Simulation summary

osmium phosphide (OsP₂) (Pnnm, #58), in the OsAs₂ lattice
functional: PBE
mean distance to the nearest neighbour: 2.471 Å
mean distance from the P site to its 4 nearest neighbours: 2.489 Å

Ag₅Cl₂PS₄ (Amm2, #38), applied [001]–[100] shear of +1.12%
functional: PBEsol
mean distance to the nearest neighbour: 2.320 Å
shortest distance from P to its first shell of neighbours: 2.075 Å
longest distance from P to its first shell of neighbours: 2.080 Å

Ba2SrSn3O9 (P4/mmm), on the lattice of Ba2SrTi3O9
functional: r2SCAN
mean distance to the nearest neighbour: 2.143 Å
mean distance from the Sn site to its 6 nearest neighbours: 1.985 Å

CdSnGe2O4 (Cm), on the lattice of MgSnGe2O4
functional: rev-vdW-DF2
mean distance to the nearest neighbour: 1.996 Å
mean distance from the Cd site to its 4 nearest neighbours: 2.307 Å

Ta₂MoLi intermetallic (Fm3̄m, #225), in the Ta₂MoZn lattice
functional: PBEsol
mean distance to the nearest neighbour: 2.755 Å
mean distance from the Li site to its 8 nearest neighbours: 2.755 Å

OSSn₂, nanosheet, in-plane strain: +1%, biaxial
functional: PBEsol
mean distance to the nearest neighbour: 2.260 Å
height between the outermost atoms: 2.754 Å
shortest distance from S to its first shell of neighbours: 2.568 Å
longest distance from S to its first shell of neighbours: 2.618 Å

niobium tungsten telluride (NbWTe₄), nanosheet, in-plane strain: -1.5%, biaxial
functional: PBE
mean distance to the nearest neighbour: 2.750 Å
height between the outermost atoms: 3.882 Å
shortest distance from Te to its first shell of neighbours: 2.731 Å
longest distance from Te to its first shell of neighbours: 2.813 Å

NbMoAl₁₀ intermetallic (R3̄, #148), ε = -3% along [0001], all other strain components zero
functional: PBEsol
mean distance to the nearest neighbour: 2.664 Å
shortest distance from Al to its first shell of neighbours: 2.657 Å
longest distance from Al to its first shell of neighbours: 2.960 Å

CdSnSb2 (R3m), +1.5% uniaxial strain along [1-100], other dimensions held
functional: PBEsol
mean distance to the nearest neighbour: 2.796 Å
shortest distance from Sb to its first shell of neighbours: 2.747 Å
longest distance from Sb to its first shell of neighbours: 2.941 Å

PbSeO3, sheet, +1.5% biaxial strain in its plane
functional: PBEsol
mean distance to the nearest neighbour: 1.831 Å
height between the outermost atoms: 2.496 Å
shortest distance from Pb to its first shell of neighbours: 2.314 Å
longest distance from Pb to its first shell of neighbours: 2.633 Å

CaB6 (Pm-3m), on the lattice of LaB6
functional: PBE
mean distance to the nearest neighbour: 1.873 Å
mean distance from the Ca site to its 24 nearest neighbours: 3.054 Å

LuAlO3 (C2/m), on the lattice of InAlO3
functional: PBE
mean distance to the nearest neighbour: 1.947 Å
mean distance from the Lu site to its 6 nearest neighbours: 2.233 Å

NbP2 (I4/mmm), on the lattice of NbAs2
functional: PBEsol
mean distance to the nearest neighbour: 2.710 Å
mean distance from the P site to its 10 nearest neighbours: 2.803 Å

indium gallium aluminum nitride (In₃GaAl₂N₆) (P3m1, #156), ε = -3% along [0001], all other strain components zero
functional: PBEsol
mean distance to the nearest neighbour: 1.969 Å
shortest distance from Ga to its first shell of neighbours: 1.923 Å
longest distance from Ga to its first shell of neighbours: 1.996 Å

K2AgAlCl6 (Fm-3m), +1.6% biaxial strain in the (001) plane, other dimensions held
functional: PBE
mean distance to the nearest neighbour: 2.650 Å
shortest distance from Ag to its first shell of neighbours: 2.709 Å
longest distance from Ag to its first shell of neighbours: 2.793 Å

ordered ZnS₀.₇₅Se₀.₂₅ (P3m1, #156), (112̄0) biaxial strain, ε∥ = +1.5%, ε⊥ = 0
functional: PBEsol
mean distance to the nearest neighbour: 2.360 Å
shortest distance from S to its first shell of neighbours: 2.344 Å
longest distance from S to its first shell of neighbours: 2.366 Å